Calculated properties

## RbInF2Cl2 (P4/mmm)
PBEsol results
elastic constant C13: 17.69 GPa
elastic constant C33: 65.66 GPa
elastic constant C44: 9.82 GPa
median energy of optical transitions: 9.807 eV
Poisson's ratio ν_H in the Hill approximation: 0.305
longitudinal sound speed in the polycrystalline material: 4.308 km/s

## CaSnSe2 (R-3m)
LDA results
elastic constant C13: 45.02 GPa
elastic constant C33: 91.07 GPa
elastic constant C44: 48.57 GPa
Poisson's ratio ν_H in the Hill approximation: 0.266
longitudinal sound speed in the polycrystalline material: 4.411 km/s
v_t (polycrystal): 2.492 km/s

## RuRhAu2 (I-4m2)
LDA results
elastic constant C13: 213.7 GPa
elastic constant C33: 336.0 GPa
elastic constant C44: 83.69 GPa
Poisson's ratio ν_H in the Hill approximation: 0.373
longitudinal sound speed in the polycrystalline material: 4.551 km/s
v_t (polycrystal): 2.045 km/s

## YScAu (I4mm)
PBEsol results
elastic constant C13: 54.58 GPa
elastic constant C33: 75.96 GPa
elastic constant C44: 33.97 GPa
intraband plasma frequency ω_p (isotropic average): 3.127 eV
bare in-plane plasma frequency ω_p,ab: 3.262 eV
Drude plasma energy ħω_p along the c axis: 2.839 eV

## HgMg5S3Se3 (P3m1)
PBEsol results
elastic constant C13: 36.07 GPa
elastic constant C33: 84.02 GPa
elastic constant C44: 13.40 GPa
Poisson's ratio ν_H in the Hill approximation: 0.362
longitudinal sound speed in the polycrystalline material: 4.488 km/s
v_t (polycrystal): 2.085 km/s

## CaRe2O8 (P-3m1)
LDA+U results
remark: doubtful: it relaxed to a cell whose proportions differ from the given one's by over 8%
elastic constant C13: 34.81 GPa
elastic constant C33: 36.44 GPa
elastic constant C44: 33.18 GPa
Poisson's ratio ν_H in the Hill approximation: 0.293

## RhNi2Co3 (P4/mmm)
PBEsol results
elastic constant C13: 185.1 GPa
elastic constant C33: 321.7 GPa
elastic constant C44: 166.3 GPa
maximum atom-resolved spin moment: 1.730 μ_B
Poisson's ratio ν_H in the Hill approximation: 0.282
longitudinal sound speed in the polycrystalline material: 6.323 km/s

## BaAgIn2 (R3m)
PBEsol results
elastic constant C13: 26.56 GPa
elastic constant C33: 46.30 GPa
elastic constant C44: 17.80 GPa
intraband plasma frequency ω_p (isotropic average): 4.313 eV
bare in-plane plasma frequency ω_p,ab: 4.774 eV
Drude plasma energy ħω_p along the c axis: 3.197 eV

## KNaCu2Te2 (P-3m1)
PBEsol results
elastic constant C13: 13.09 GPa
elastic constant C33: 31.47 GPa
elastic constant C44: 13.03 GPa
Poisson's ratio ν_H in the Hill approximation: 0.254
longitudinal sound speed in the polycrystalline material: 3.569 km/s
v_t (polycrystal): 2.051 km/s

## LaCuSi2 (R-3m)
PBEsol results
elastic constant C13: 66.08 GPa
elastic constant C33: 165.5 GPa
elastic constant C44: 76.15 GPa
intraband plasma frequency ω_p (isotropic average): 3.691 eV
bare in-plane plasma frequency ω_p,ab: 4.010 eV
Drude plasma energy ħω_p along the c axis: 2.952 eV

## Sr2MgZn (P4mm)
HSE06 results
elastic constant C13: 13.08 GPa
elastic constant C33: 33.12 GPa
elastic constant C44: 10.13 GPa
Poisson's ratio ν_H in the Hill approximation: 0.254
longitudinal sound speed in the polycrystalline material: 3.320 km/s
v_t (polycrystal): 1.905 km/s

## KMnF2Cl2 (P4/mmm)
PBEsol results
elastic constant C13: 23.80 GPa
elastic constant C33: 78.57 GPa
elastic constant C44: 16.98 GPa
maximum atom-resolved spin moment: 3.458 μ_B
Poisson's ratio ν_H in the Hill approximation: 0.285
longitudinal sound speed in the polycrystalline material: 5.433 km/s

## RuRh2Pt (I-4m2)
PBEsol results
elastic constant C13: 221.1 GPa
elastic constant C33: 481.1 GPa
elastic constant C44: 219.6 GPa
Poisson's ratio ν_H in the Hill approximation: 0.257
longitudinal sound speed in the polycrystalline material: 6.023 km/s
v_t (polycrystal): 3.446 km/s

## Rb2InBiI6 (R3)
r2SCAN results
elastic constant C13: 9.95 GPa
elastic constant C33: 11.78 GPa
elastic constant C44: 7.08 GPa
Poisson's ratio ν_H in the Hill approximation: 0.341
longitudinal sound speed in the polycrystalline material: 2.029 km/s
v_t (polycrystal): 0.996 km/s

## Ba4SSe3 (P4/mmm)
r2SCAN results
elastic constant C13: 14.85 GPa
elastic constant C33: 90.95 GPa
elastic constant C44: 16.97 GPa
Poisson's ratio ν_H in the Hill approximation: 0.254
longitudinal sound speed in the polycrystalline material: 3.883 km/s
v_t (polycrystal): 2.229 km/s

## Mg2CdZnSe4 (I-42m)
HSE06 results
elastic constant C13: 44.22 GPa
elastic constant C33: 66.10 GPa
elastic constant C44: 27.12 GPa
Poisson's ratio ν_H in the Hill approximation: 0.335
longitudinal sound speed in the polycrystalline material: 4.255 km/s
v_t (polycrystal): 2.121 km/s

## CaLaPTe (R3m)
r2SCAN results
elastic constant C13: 34.65 GPa
elastic constant C33: 86.27 GPa
elastic constant C44: 38.61 GPa
Poisson's ratio ν_H in the Hill approximation: 0.240
longitudinal sound speed in the polycrystalline material: 4.608 km/s
v_t (polycrystal): 2.693 km/s

## Ba2Zn2O2SeTe (P3m1)
PBEsol results
elastic constant C13: 30.22 GPa
elastic constant C33: 71.73 GPa
elastic constant C44: 24.16 GPa
Poisson's ratio ν_H in the Hill approximation: 0.299
longitudinal sound speed in the polycrystalline material: 3.846 km/s
v_t (polycrystal): 2.058 km/s

## La2AsTe (P4/mmm)
PBEsol results
elastic constant C13: 15.43 GPa
elastic constant C33: 172.8 GPa
elastic constant C44: 19.86 GPa
Poisson's ratio ν_H in the Hill approximation: 0.275
longitudinal sound speed in the polycrystalline material: 4.207 km/s
v_t (polycrystal): 2.343 km/s

## Cs2CdGeS4 (I-4)
HSE06 results
elastic constant C13: 19.94 GPa
elastic constant C33: 26.37 GPa
elastic constant C44: 11.40 GPa
Poisson's ratio ν_H in the Hill approximation: 0.330
longitudinal sound speed in the polycrystalline material: 3.274 km/s
v_t (polycrystal): 1.650 km/s

## Ca2AuPd (P4/mmm)
PBEsol results
elastic constant C13: 45.80 GPa
elastic constant C33: 91.29 GPa
elastic constant C44: 30.61 GPa
Poisson's ratio ν_H in the Hill approximation: 0.306
longitudinal sound speed in the polycrystalline material: 3.625 km/s
v_t (polycrystal): 1.915 km/s

## RbNaZn2P2 (P4mm)
PBEsol results
elastic constant C13: 13.74 GPa
elastic constant C33: 30.47 GPa
elastic constant C44: 10.29 GPa
Poisson's ratio ν_H in the Hill approximation: 0.253
longitudinal sound speed in the polycrystalline material: 3.710 km/s
v_t (polycrystal): 2.133 km/s

## MoNi2Zn (P4/mmm)
HSE06 results
elastic constant C13: 150.1 GPa
elastic constant C33: 270.6 GPa
elastic constant C44: 134.3 GPa
Poisson's ratio ν_H in the Hill approximation: 0.285
longitudinal sound speed in the polycrystalline material: 5.960 km/s
v_t (polycrystal): 3.270 km/s

## WPt2Al (P4/mmm)
PBEsol results
elastic constant C13: 204.9 GPa
elastic constant C33: 363.0 GPa
elastic constant C44: 90.53 GPa
Poisson's ratio ν_H in the Hill approximation: 0.330
longitudinal sound speed in the polycrystalline material: 4.795 km/s
v_t (polycrystal): 2.416 km/s